Calculations on the (1 1 0) surface of chalcopyrite zinc silicon phosphide with DFT-r2SCAN yield an E_surf of 0.97 J m⁻². Calculations on PdS2Cl6 (space group #2) with rev-vdW-DF2 yield a calculated energy band gap of 1.47 eV. With DFT-r2SCAN, we obtain for Sr3In2Ge (space group #63) a shear elastic modulus of 23 GPa and a tensile modulus of 56 GPa. Calculations on the (311) surface of Ho2Al3Si2 (space group C2/m) with DFT-r2SCAN yield an E_surf of 1.19 J m⁻².